Computed values

Calculations on W3SeO12 (space group No. 5) with DFT (r2SCAN) yield a density of 7.756 g/cc, a mean NN distance of 1.843 angstrom, a lattice constant a of 10.09 angstrom, a lattice parameter b of 8.250 angstrom, a lattice parameter c of 4.816 angstrom and a conventional-cell β of 118.5 degrees.

With DFT (LDA), we obtain for a neutral O interstitial in CuF3 (space group P6322) (24-atom cell) a largest local magnetic moment (spin contribution) of 0.001 μB.